First-principles data

According to DFT (LDA), the (001) face of AgAl₃ (#129) (15.8 Å film) has a density of states within about 0.2 eV of the Fermi level of 0.360 states/eV per atom.
At the r2SCAN+SOC level, the (110) face of AuAg₅ (#123) (6.1 Å film) shows a density of states within about 0.2 eV of the Fermi level of 0.302 states/eV per atom.
At the vdW-DF3-opt2 level, the (100) face of WTi₃Mo₂C₆ (#12) (4.6 Å film) shows a density of states within about 0.2 eV of the Fermi level of 0.611 states/eV per atom.
At the TASK level, the (101̄0) face of Hf₆GaBi₂ (#189) (19.7 Å film) shows a density of states within about 0.2 eV of the Fermi level of 0.552 states/eV per atom.